Computed values

Within r2SCAN+rVV10, SiH2(NHtBu)2 adsorbed on hydroxylated bixbyite Y2O3(111), with 3.1 bridging OH per nm² (adsorbed as the whole molecule, 0.52 per square nanometre) is found to have a net charge of the adsorbed species by Bader partitioning of 0.01 e and a VL shift upon adsorption of 0.16 eV.
HfI4 adsorbed on bare W(110) (coverage 0.88 per nm², intact) was studied in r2SCAN+rVV10 (remark: partly dissociated, with a bond stretched by over 18%), where its net charge of the adsorbed species by Bader partitioning equals -0.61 e and its adsorption-induced work function change equals -0.99 eV.
NH$_3$ on hydroxylated anatase TiO$_2$(001) with 4.7 terminal OH per nm² (adsorbed as the whole molecule, 0.78 per square nanometre) was studied in r2SCAN+rVV10 (remark: the real surface's reconstruction is left out; at best metastable, as a reacted form is lower in r2SCAN+rVV10), where its net charge of the adsorbed species by Bader partitioning equals 0.13 e and its VL shift upon adsorption equals -0.54 eV.
CH$_3$CHCH$_2$ adsorbed on Rh(111) with a precoverage of 4.0 CH$_3$C nm⁻² (surface cell area 1.01 nm²) was studied in rev-vdW-DF2, where its net charge of the adsorbed species by Bader analysis equals -0.08 e, its work function change upon adsorption, ΔΦ equals -0.27 eV and its maximum harmonic vibrational wavenumber of the adsorbate equals 3034 cm-1.